{"compound": "LiSrIn3P4 (lithium strontium indium phosphide)", "space_group": "P-43m", "method": "DFT-PBEsol", "reciprocal of the direction-averaged inverse hole effective mass [m_e]": 0.169, "G_VRH [GPa]": 13.41, "modulus of elasticity (Hill average) [GPa]": 37.07, "single-crystal elastic constant C11 [GPa]": 71.40, "single-crystal elastic constant C12 [GPa]": 43.13}
{"compound": "Al4AsP3", "space_group": "P-43m", "method": "DFT-PBE", "B0 [GPa]": 78}